pyrochlore Sn2Bi2O7 by an optimally tuned hybrid (PBE-based) => tuned amount of Fock exchange in the short range 20.9 %, spread of the WF selected for tuning 1.63 Å²
MgNaAs (P4/nmm, no. 129) by HISS => band gap calculated with HISS 2.16 eV, calculated difference between the lowest direct and fundamental band gaps (E_dir − Eg) in HISS 0.00 eV